Computed values

Crystal; Symmetry; Method; Result; experiment
ScPb2TaO6 (scandium lead tantalum oxide); C2/m; mBJ; conduction-band effective mass 0.38 m₀; -
GST-124; I-4m2; SevenNet-l3i5 (machine-learned potential); heat of formation -0.04 eV/atom; GeSb2Te4 (phase not stated): formation enthalpy -92 kJ/mol